Computed values

[r²SCAN+rVV10] Tl2Zn3F8 [C2/m]: formation enthalpy = -2.38 eV atom⁻¹
[DFT (LDA)] chromium gallium carbide MAX phase [P6_3/mmc, #194]: formation enthalpy = -0.22 eV atom⁻¹
[DFT-r2SCAN] BaZnBiAs [I4/mmm]: formation enthalpy = -0.78 eV atom⁻¹
[DFT-r2SCAN] hexagonal NaSrAs (sodium strontium arsenide) [P-62m, #189]: formation enthalpy = -1.07 eV atom⁻¹
[DFT-r2SCAN] hexagonal Sc2MgN (scandium magnesium nitride) [P6_3/mmc, #194]: formation enthalpy = -1.07 eV atom⁻¹
[DFT-r2SCAN] TlAs3O8 [P-3]: formation enthalpy = -1.22 eV atom⁻¹
[DFT-r2SCAN] monoclinic ScHf4NbSi4 (scandium hafnium niobium silicide) [Pm, #6]: formation enthalpy = -0.81 eV atom⁻¹
[r²SCAN+rVV10] Mg5Rh3 [I4/mmm]: formation enthalpy = -0.39 eV atom⁻¹
[r²SCAN+rVV10] orthorhombic ScRhGe (scandium rhodium germanide) [Pnma, #62]: formation enthalpy = -1.07 eV atom⁻¹
[DFT-r2SCAN] rhombohedral C2Sc4Se [R-3m, #166]: formation enthalpy = -1.02 eV atom⁻¹
[r²SCAN+rVV10] HgCd2 [I4/mmm]: formation enthalpy = -0.01 eV atom⁻¹
[DFT-r2SCAN] Mg15Hf48InN16 [Fmm2]: formation enthalpy = -0.76 eV atom⁻¹